First-principles data

The band of the Si-O stretch of O bonded to Hf and Si (mixed with the antisymmetric Hf-O stretch of O bonded to Hf and Si; the lower in wavenumber of 2 such; one mode per cell) at the reacting site after the step (O)2HfCl2* + H2O → (O)2HfCl(OH)* + HCl (earlier: HfCl4 binds at O-H and loses Cl as HCl, then the grafted group loses Cl as HCl to another O-H) on amorphous SiO2 with 4.1 OH/nm² (1.5 nm² per periodic cell) was studied in HSE06-D3(BJ) (remark: one small patch, and a learned potential made the glass; the product may have lower forms), where its mean internuclear distance r of the bonds taking part in the stretch equals 1.595 Å. The band of the symmetric N-H stretch of weakly hydrogen-bonded NH2 bonded to Si (5 modes per cell) at the reacting site before the step Ru(dmbd)(CO)3 → Ru(dmbd)(CO)2* + CO (dmbd = 2,3-dimethylbutadiene) on (0001)-oriented β-Si3N4 with 6.0 NH2 and 6.0 NH surface species per nm² (1.5 nm² per periodic cell) was studied in PBEsol, where its mean internuclear distance r of the bonds taking part in the stretch equals 1.023 Å.